Calculated properties

Crystal	Space group	Functional	Result
W7Sb8Se14	P3	r²SCAN+D4	density ρ 7.12 g/cc; signed distance to the hull of all other phases (positive above) 58 meV per atom
Ta8MoN9	R3m	r2SCAN	density ρ 14.41 g/cc; signed distance to the hull of all other phases (positive above) 27 meV per atom; cohesive energy per atom 7.48 eV/atom; Fermi-level density of states 0.10 per eV per atom